Simulation summary

TmOI in P4/nmm
functional: r²SCAN+D4
remark: 4f moments left out
magnetic moment: 0.00 μB/atom

Cu2SSiTe3Zn in Cm, monoclinic
functional: r²SCANh
total (electronic + ionic) dielectric constant: 10.8

CuGa2O4 in I41/amd, tetragonal
functional: HSE06, on the structure from r²SCAN+U
optical dielectric constant: 4.16

CaCdSeS in P3m1
functional: r²SCAN
κ_lat along the a axis at room temperature from the phonon Boltzmann equation in r2SCAN: 4.30 W/m-K
b-axis lattice thermal conductivity at room temperature from the Boltzmann transport equation with r2SCAN: 4.30 W/m-K
lattice thermal conductivity κL in the c direction at room temperature from the phonon BTE with the r2SCAN functional: 2.62 W/m-K
κ-weighted median phonon MFP (r2SCAN, BTE, 300 K): 17.5 nm
mean κ_lat at room temperature with no phonon–isotope scattering (r2SCAN phonon BTE): 3.78 W/m-K
four-phonon (4ph) share of scattering among the phonons responsible for heat transport at room temperature from the Peierls–Boltzmann equation in r2SCAN: 13.3 %

ZrAuGa in P-6m2
functional: r²SCAN, from the optical spectrum
free-carrier plasma frequency ωp: 2.28 eV

CuInTe2 in I-42d, gap: own, wavelength: 248, period: 100, width: 30, height: 150
functional: Meep, on r²SCAN+rVV10
wire-grid polarizer extinction ratio at 248 nm: 32.4 dB
TM transmittance of the wire-grid polarizer at 248 nm: 45 %

HfSi2O6 in C2/c
functional: TASK
calculated energy gap: 6.17 eV

stannite-type Cu2GeHgTe4
functional: HSE
calculated energy gap: 0.37 eV